Computed values

We ran HSE06 on a neutral S-on-Te antisite (next to 1 Hg and 3 Zn) in HgZn4S2Te3 (Cm) (30-atom cell, from the pure elements) and found that its energy of formation is -0.4 eV.
We ran HSE06 on Sn substituting for Ga in Ba3Ga2Ge2 (Immm) (1 in 10) (remark: doubtful: it includes the strain energy of another functional's geometry) and found that its substitutional energy is 0.0 eV.
When a neutral Li interstitial in UOSe (P4/nmm) (24-atom cell) is calculated with HSE06, the electronic DOS in a window of about ±0.4 eV centered on the Fermi energy is 0.113 states/eV per atom, the spin polarization ratio near the Fermi energy is 93.68 %, the total magnetic moment per cell is 17 μB and the highest spin magnetic moment among all atomic sites is 1.761 μB.
When I substituting for Br in Cs2PoCl2Br4 (I4/mmm) (1 in 16) is calculated with MN12-SX, the calculated widest band gap in the vicinity of the Fermi level is 3.444 eV and the calculated gap between the highest occupied and lowest unoccupied levels is 3.444 eV.
We ran r2SCAN+D3(BJ) on C substituting for As in Fr3Cu3As2 (R-3m) (1 in 8) and found that its total magnetic moment per cell is 1 μB and its highest spin magnetic moment among all atomic sites is 0.258 μB.
We ran PBEsol on a substitutional Rh impurity at the Ta site in M'-yttrium tantalate (P2/c) (1 out of 4) and found that its total magnetic moment per cell is 2 μB and its highest spin magnetic moment among all atomic sites is 0.848 μB.
We ran AM05 on CaB2C2 (I4/mcm) and found that its average volume per atom is 11 Å3/atom.
We ran PET-MAD-S 1.6 (machine-learned potential) on Ba10As3P3 (Amm2) and found that its E_f is -1.2 eV/atom.
When CaCu4In (F-43m) is calculated with HSE06, the electronic DOS in a window of about ±0.4 eV centered on the Fermi energy is 0.311 states/eV per atom.
When a (001)-oriented V2TiO5 surface (Cmcm) (4.9 Å thick) is calculated with PBEsol, the surface energy per unit area is 1.3 J m-2.
We ran PBEsol on Mg4Ag3Ge (R-3m) and found that its electronic DOS in a window of about ±0.4 eV centered on the Fermi energy is 0.283 states/eV per atom.
When a neutral Sc monovacancy (site 2 of 3) in YSc3In2N6 (C2) (cell size N_atoms = 36) is calculated with DD-RSH-CAM, the calculated gap between the highest occupied and lowest unoccupied levels is 0.000 eV, the total magnetic moment per cell is 3 μB and the highest spin magnetic moment among all atomic sites is 0.568 μB.
When Ni substituting for Ir in Y5Ir3 (P63/mcm) (1 in 12) is calculated with HSE06, the substitutional energy is 1.4 eV.
When Cd2Al8As7PS2 (Pm) is calculated with PBEsol+D3(BJ), the hole effective mass (harmonic mean over directions) is 0.279 m_e.
When a substitutional Al impurity at the Mg site (next to 6 Ga and 6 Mg) in Mg2Ga (P-62m) (1 out of 24) is calculated with r2SCAN, the substitutional energy is 0.3 eV.
We ran PET-OMat-S (machine-learned potential) on NiCu3Al6 (P3m1) and found that its B0 is 112 GPa.